Calculated properties

Q: What does PBEsol give for a (10-10)-oriented surface of GaNi$_2$La (P6$_3$/mmc, No. 194) (film 10.8 angstroms in thickness)?
A: The surface energy is 1.8 J m⁻².

Q: What does HSE06 give for a neutral Ge vacancy (site 3 of 4) in SnGe4Se4Te (Cm) (30-atom cell, from the pure elements) (remark: doubtful: it includes the strain energy of another functional's geometry)?
A: The energy of formation is 0.0 eV.